Q: What does r²SCAN ΔSCF give for an oxygen divacancy in corundum (Al<sub>2</sub>O<sub>3</sub>) (charge +2, atom: Al with 4 O at 1.82 to 1.96 Å, 1.9 Å from the defect) (remark: such values missed their lab check, which had only other elements)?
A: The Al 2p core-electron binding energy shift (ΔCEBE) relative to the pristine lattice is 0.07 eV, the initial-state contribution to the Al 2p core-level shift relative to the perfect crystal is 0.69 eV and the core-hole screening component of the aluminum 2p XPS chemical shift vs. the defect-free crystal is -0.62 eV.

Q: What does r²SCAN ΔSCF give for interstitial N next to interstitial N in wurtzite AlN (P63mc) (charge 0, atom: Al with 6 N at 1.86 to 2.31 Å, 1.9 Å from the defect) (remark: such values missed their lab check, which had only other elements)?
A: The Al 2p core-electron binding energy shift (ΔCEBE) relative to the pristine lattice is 0.20 eV, the initial-state contribution to the Al 2p core-level shift relative to the perfect crystal is 0.29 eV and the core-hole screening component of the aluminum 2p XPS chemical shift vs. the defect-free crystal is -0.09 eV.